DFT results

DFT-PBE gives trigonal ordered Ga0.5Al0.5N (P3m1) ((0001)-plane biaxial strain: +1.5%) a static dielectric constant of 10.0.

DFT-PBEsol predicts that rhombohedral Ti2Si3C5 (R3m) (remark: without LO-TO splitting) has a highest Γ-point phonon frequency of 844 cm-1.

r2SCAN+D3(BJ) gives monoclinic WMoS2Se2 (Cm) ((100)-plane biaxial strain: +1.5%) a length of lattice vector a of 12.78 Å, a unit-cell parameter b of 3.285 Å, a cell length c of 11.37 Å, a density ρ of 7.066 g/cm³, a ⟨d_NN⟩ of 2.451 Å and a smallest first-neighbour distance of sulfur of 2.400 Å.

In the lab, SrTaNO2 (I4/mcm) shows a band gap of 2.1 eV. HSE06+D3(BJ) gives orthorhombic SrTaNO2 (Pmc21) a theoretical E_g (direct) of 2.237 eV.

When unstrained LaLuO3 (perovskite, Pnma) is measured, the optical gap is 5.6 eV. DFT-PBEsol gives orthorhombic LaLuO3 (Pnma) ((010)-plane biaxial strain: +0.8%) a theoretical E_g (direct) of 4.112 eV.

GFN1-xTB (tight binding) predicts that monoclinic Ga2AlAs3 (Cm) has an isotropic shear modulus μ (Hill approximation) of 28.71 GPa and an E_VRH of 74.13 GPa.

CHGNet 0.3.0 (machine-learned potential) gives tetragonal CrN (I4/mmm) (-4.5% biaxial strain parallel to (001), zero out-of-plane strain) a strain energy E_s of 49.38 meV atom⁻¹ and a mean in-plane stress (negative in compression) of -24.05 GPa.

DFT-PBEsol gives tetragonal ScAu2 (I4/mmm) a ρλ figure of merit for basal-plane transport of 15.45 10⁻¹⁶ Ω m² and an out-of-plane (c-axis) ρλ product of 16.66 10⁻¹⁶ Ω m².

DFT-PBEsol gives Sc2GaAlSe6 (Cm) a heat of formation of -1.10 eV/atom.

DFT-PBE gives orthorhombic Ag5CuIn2 (Pmm2) a DOS within ~0.2 eV of E_F of 0.339 states/eV per atom.

DFT-PBEsol gives monoclinic Sn2HfGeSi2N8 (Cm) a volume per atom of 11.0 Å^3/atom.

DFT-PBE predicts that orthorhombic WV3O8 (Pmmm) has a longest W bond length in the first coordination shell of 1.995 Å.